Calculated properties

Crystal; Space group; Theory; Result
orthorhombic scandium vanadium boride ScVB₃; Cmcm; DFT-r2SCAN; "ρ_calc 4.11 g/cm^3; energy above the lowest-energy combination of other phases 366 meV/atom; cohesion energy 6.00 eV/atom; total density of states (TDOS) at EF 0.29 per eV per atom"
tetragonal beryllium aluminum selenide BeAl₂Se₄; I4̄2m; r2SCAN+rVV10; "ρ_calc 4.05 g/cm^3; energy above the lowest-energy combination of other phases -9 meV/atom; cohesion energy 4.16 eV/atom"
orthorhombic titanium tin oxide TiSn₇O₁₆; Cmmm; DFT-r2SCAN; "ρ_calc 6.61 g/cm^3; energy above the lowest-energy combination of other phases 13 meV/atom; cohesion energy 5.08 eV/atom"
tetragonal cesium palladium phosphide CsPd₂P₂; I4/mmm; DFT-r2SCAN; "ρ_calc 5.57 g/cm^3; energy above the lowest-energy combination of other phases 80 meV/atom; cohesion energy 3.66 eV/atom; total density of states (TDOS) at EF 0.43 per eV per atom"